{"compound": "tetragonal scandium orthoniobate", "space_group": "P-4m2", "method": "SevenNet-l3i5 (machine-learned potential)", "formation energy [eV/atom]": -2.84}